Simulation summary

DFT-r2SCAN predicts that CuCrSe₄ (P2₁/c) has a theoretical band gap of 0.00 eV.